Formula  Case  Theory  Remark  Result
H–Si(100)(2×1) with one Si–H bond per dimer atom  C atom (in C5H3F6O2; bonded to 2 C and O) of reacted hexafluoroacetylacetone (enol) (turned into C5H3F6O2 (with H from the slab, on Si)), adsorbed at a surface density of 0.85 × 10¹⁴ per cm²  r²SCAN ΔSCF on r²SCAN+rVV10 geometries  not checked against measurements; other products may be lower  BE(C 1s) minus that of C bonded to O and 2 C in H(hfac) gas with non-H neighbors at 1.31, 1.36 and 1.52 Å -2.70 eV; initial-state part of the C 1s shift (relative to C bonded to O and 2 C in gaseous Hhfac, 1.31, 1.36 and 1.52 Å from its heavy neighbours) -1.53 eV; final-state (screening) part of the C 1s shift (relative to C bonded to O and 2 C in gaseous Hhfac, 1.31, 1.36 and 1.52 Å from its heavy neighbours) -1.17 eV
the reaction Co(iPr-dad)2* → Co(iPr-dad)* + iPr-dad* on Si-terminated CoSi2(111)  iPr-dad: 1,4-diisopropyl-1,4-diazabutadiene  RPBE//rev-vdW-DF2  this method puts whole depositions too far uphill  Δ_rE for separately adsorbed species -2.01 eV
gas-phase ion-pair formation e⁻ + tBuCOOH → (CH3)3CCO⁺ + OH⁻ + e⁻  parent molecule: pivalic acid  ωB97M-V//ωB97X-D3(BJ)  not checked against measurements  0 K thermochemical threshold energy 9.33 eV
m-hafnium(IV) oxide  Fe interstitial, charge 0, spin 1, about C1 symmetry, nucleus: O with 3 Hf at 2.06 to 2.11 Å, 2.41 Å from the atom with the most spin  PBEsol on HSE06 geometries  -  ¹⁷O hyperfine coupling (A_xx + A_yy + A_zz)/3 -13.0 MHz; ¹⁷O anisotropic HFCC A_aniso (A∥ = A_iso + 2A_aniso) -3.81 MHz; ¹⁷O C_Q -1.27 MHz; atomic spin population (Voronoi partitioning) 0.045 electrons
wz-AlN:Zn,Mo with 6.25% Zn and 2.08% Mo as percentages of all cation sites  zero stress, one Al₄₄Zn₃MoN₄₈ special quasirandom structure (SQS), single-domain  LDA  the same calculation in r2SCAN+rVV10 missed its lab check  piezoelectric strain coefficient d33 7.0 pm/V; piezoelectric strain coefficient d31 -2.8 pm/V; piezoelectric strain coefficient d15 -3.2 pm/V; thin-film piezoelectric coefficient d33,f along c, substrate-clamped 5.13 pm/V
acid-hydrolytic rupture of the Si–N linkage of Si(NHSiH₃)₂(NH₂)-NH₂ (a molecular model of silicon nitride) by H₃O⁺ in aqueous media  plus 3 explicit H2O, etchant conc. 1 M, proceeding associatively on a path other than the lowest found  LC-ωPBE-D3(BJ)/SMD//B3LYP-D4  this method missed its lab check; ωB97M-V's Si-N barriers are far below those from measured etch rates  ΔG‡ at 25 °C (maximum rise in G from the reactants or any prior minimum) 25.6 kJ/mol
the gas-phase ion-pair formation e⁻ + ZrH2Cl2 → ZrH2Cl⁺ + Cl⁻ + e⁻  -  PBE0-D3(BJ)//ωB97X-D3(BJ)  not checked against measurements  0 K thermochemical threshold energy 9.13 eV
(111) surface of iridium with 25% of its fcc hollows occupied by oxygen in a 2×2 superstructure  surface Ir atom (bonded to 9 Ir, and to F of the adsorbate; 1.3 Å below the adsorbate-free surface's top heavy atom) beside reacted HF (split into F (on Ir) and H (on O)), adsorbed at a surface density of 0.98 × 10¹⁴ per cm²  r²SCAN ΔSCF on r²SCAN+rVV10 geometries  its lab check passed, but had no case like this; other products may be lower  E_B(Ir 4f7/2) (E_F = 0, calibrated to one experimental line) 60.71 eV; binding energy offset of the iridium 4f7/2 photoemission peak from the substrate's own peak -0.10 eV; initial-state contribution to the Ir 4f7/2 core-level shift relative to the substrate peak -0.13 eV; final-state contribution to the Ir 4f7/2 core-level shift relative to the substrate peak 0.03 eV
an isolated pair of neutral Ne and W atoms  lowest electronic state found, head-on collision, by centre-of-mass energy  scalar-relativistic ωB97M-V  not checked against measurements; lacks spin-orbit coupling, which matters here  classical turning point at 1 eV 2.049 angstrom; classical turning point at 3 eV 1.734 angstrom; classical turning point at 10 eV 1.466 angstrom; classical turning point at 30 eV 1.223 angstrom; classical turning point at 100 eV 0.942 angstrom; classical turning point at 300 eV 0.718 angstrom
InGaZnO₄ with an amorphous structure  In atom (bonded to 6 O; 3.19 Å from the defect) at interstitial H (charge +1; as a hydroxyl; nearest metals In at 2.4 Å, In at 2.6 Å, Ga at 2.9 Å, In at 3.0 Å and Ga at 3.1 Å)  r2SCAN  such values missed their lab check, which had only other elements; a learned potential made the glass  ¹¹⁵In nuclear quadrupole coupling constant (C_Q) -155 MHz; quadrupole asymmetry parameter η 0.77
dissociation of adsorbed SiI₂N(CH₃)₂ into SiIN(CH₃)₂* and I* on Si-terminated NbSi₂(101̄2)  -  rev-vdW-DF2  -  r(Si···I) of the scissile bond in the transition structure 3.24 angstrom; ν‡ (magnitude of the imaginary frequency, fixed slab) 50 cm⁻¹; transition-state net Bader charge of the adsorbate -0.71 e; zero-point energy correction to the forward activation energy -0.01 eV
amorphous Al₂O₃ with 7.2 F atoms/nm²  Cl atom (bonded to Zr; one of 3 alike) of intact adsorbed ZrCl4, adsorbed at a surface density of 0.90 × 10¹⁴ per cm²  PBEsol ΔSCF on r²SCAN+rVV10 geometries  its lab check passed, but had no case like this; one small patch, and a learned potential made the glass; the surface is metastable, as it has a lower form; a bond of the surface opens  Cl 2p3/2 core-level binding energy (CLBE, from the surface's pre-adsorption vacuum level, aligned to one measured peak) 204.88 eV
HF-induced Ge-Ge bond breaking in Ge(GeH₃)F₂-GeH₃ (a germanium cluster model) in water  with 3 extra water molecules treated explicitly, 1 mol L⁻¹ etchant, direct pathway involving no adduct  r²SCAN-D4/SMD//B3LYP-D4  this method missed its lab check; ωB97M-V's barriers for Ge and SiGe are far above those from measured etch rates  ΔG‡ at 25 °C (maximum rise in G from the reactants or any prior minimum) 140.2 kJ/mol; lg(k/s⁻¹) per bond from Eyring theory at 25 °C and c(etchant) = 1 mol/L -11.8
H₃PO₄-assisted hydrolysis of the Si–Si bond in the silicon cluster model SiH(SiH₃)₂-SiH₃ in aqueous solution  3 added explicit waters, c(etchant) = 1 mol/L, along the associative path  r²SCAN-D4/SMD//B3LYP-D4  this method missed its lab check  Gibbs free energy of association of the separated reactants into the reactant complex at 25 °C 28.8 kJ/mol; Gibbs free energy of the intermediate (adduct) relative to the separated reactants at 25 °C 136.5 kJ/mol; TS2 free energy referenced to the infinitely separated reactants (Si–Si bond rupture and H transfer, 25 °C) 158.9 kJ/mol; Gibbs energy ΔG of the post-reactive complex relative to the reactants at infinite separation (25 °C) -17.6 kJ/mol
amorphous InGaZnO_x (In/Ga/Zn molar ratio 1/1/2)  In atom (bonded to 6 O; 3.66 Å from the defect) at an O vacancy holding two H (charge 0; as two H on metals; the missing O was bonded to 1 In, 1 Ga and 2 Zn; nearest metals In at 1.9 Å, Zn at 2.4 Å, Zn at 2.4 Å, Ga at 2.7 Å and Zn at 3.4 Å)  LAK on r²SCAN geometries  such values missed their lab check, which had only other elements; a learned potential made the glass; includes a lasting rearrangement of the glass  ¹¹⁵In nuclear quadrupole coupling constant (C_Q) 228 MHz
niobium-doped 2H-MoSe₂ (P63/mmc) at a doping level of 5.0×10²⁰ atoms/cm³ (3.12% Mo-site substitution)  bulk layered structure, periodically repeated neutral impurities, r2SCAN+rVV10 lattice of the pure host, spin-orbit coupling not included  LAK on r²SCAN+rVV10 geometries  not checked against measurements  number of mobile holes per impurity atom 1